Computed values

Task: estimate the VASP (PBEsol with hybrid band edges) result for 48% ZnTe-alloyed MgTe:Li (N_Li = 10^17.65 cm⁻³, T_growth = 600 °C, anion share = 1).
Answer: supersaturation -0.362 eV

Q: What does our DFT code (r²SCAN) give for CuAlS₂ doped to 10^16 cm⁻³ with zinc, grown at 950 °C in 10^−2 bar of hydrogen with anion and copper shares of 1 and 1 respectively, and subsequently annealed at 400 °C (remark: hydrogen from H2 or its compound with the anion, whichever gives it the lower chemical potential)?
A: The supersaturation is -1.28 eV.

Task: estimate the HSE (33% exact exchange) defect and phase energies in mass action result for Li-doped ZnSe (10^17.33 cm⁻³) grown at 1000 °C with an anion share of 0.98.
Answer: supersaturation -0.921 eV

Q: What does HSE (33% exact exchange) defect and phase energies in mass action give for ZnTe doped to 10^16 cm⁻³ with lithium, grown at 560 °C in 10^−1 bar of hydrogen with the anion chemical potential a fraction 1 of the way from the anion-poor to the anion-rich limit, and subsequently annealed at 500 °C?
A: The supersaturation is -0.831 eV.